MoF₆ on hydroxylated α-Al₂O₃(0001) with 15.3 bridging OH per nm², undissociated, 0.73 molecules/nm² by r2SCAN+rVV10 (remark: a bond of the surface opens) -> deformation energy of the surface 1.78 eV, ΔE_def of the adsorbate 2.89 eV, interaction energy (E_int) of the distorted fragments, adsorbate and surface -5.53 eV, nonlocal dispersion contribution to the adsorption energy -0.40 eV
MgCp2 adsorbed on amorphous InGaZnO4 with 6.9 OH per nm², undissociated, 0.86 molecules/nm² by r2SCAN+rVV10 (remark: partly dissociated, with a bond stretched by over 18%; one small patch, and a learned potential made the glass; the surface is metastable, as it has a lower form; a bond of the surface opens) -> deformation energy of the surface 2.24 eV, ΔE_def of the adsorbate 2.75 eV, interaction energy (E_int) of the distorted fragments, adsorbate and surface -7.06 eV, nonlocal dispersion contribution to the adsorption energy -0.68 eV
AlMe2Cl adsorbed on bare rutile SnO2(110), undissociated, 0.78 molecules/nm² by r2SCAN+rVV10 (remark: at best metastable, as a reacted form is lower in r2SCAN+rVV10) -> deformation energy of the surface 0.60 eV, ΔE_def of the adsorbate 1.18 eV, interaction energy (E_int) of the distorted fragments, adsorbate and surface -4.75 eV, nonlocal dispersion contribution to the adsorption energy -0.40 eV
clean GaN(10-10) with adsorbed CF₄, undissociated, 1.01 molecules/nm² by r2SCAN+rVV10 -> deformation energy of the surface 0.00 eV, ΔE_def of the adsorbate 0.01 eV, interaction energy (E_int) of the distorted fragments, adsorbate and surface -0.33 eV, nonlocal dispersion contribution to the adsorption energy -0.18 eV, adsorption-induced change in zero-point energy 0.01 eV, maximum adsorbate vibrational wavenumber (harmonic approximation) 1271 1/cm
BuSH adsorbed on bare Cu2O(111), coverage 0.81 per nm², intact by r2SCAN+rVV10 -> deformation energy of the surface 0.39 eV, ΔE_def of the adsorbate 0.10 eV, interaction energy (E_int) of the distorted fragments, adsorbate and surface -2.32 eV, nonlocal dispersion contribution to the adsorption energy -0.47 eV
Si₂Cl₆ adsorbed on Si(100)-(2×1) with one NH₂ and one H per dimer, all NH₂ on the same side of the row, undissociated, 0.85 molecules/nm² by r2SCAN+rVV10 -> deformation energy of the surface 0.48 eV, ΔE_def of the adsorbate 1.43 eV, interaction energy (E_int) of the distorted fragments, adsorbate and surface -2.55 eV, nonlocal dispersion contribution to the adsorption energy -0.48 eV
thiophene adsorbed on amorphous SiO2 with 4.1 F per nm², undissociated, 0.69 molecules/nm² by r2SCAN+rVV10 (remark: one small patch, and a learned potential made the glass; the surface is metastable, as it has a lower form) -> deformation energy of the surface 0.01 eV, ΔE_def of the adsorbate 0.00 eV, interaction energy (E_int) of the distorted fragments, adsorbate and surface -0.51 eV, nonlocal dispersion contribution to the adsorption energy -0.38 eV
chlorotrimethylsilane on the bare InP(110) surface, undissociated, 0.68 molecules/nm² by r2SCAN+rVV10 -> deformation energy of the surface 0.04 eV, ΔE_def of the adsorbate 0.06 eV, interaction energy (E_int) of the distorted fragments, adsorbate and surface -0.78 eV, nonlocal dispersion contribution to the adsorption energy -0.33 eV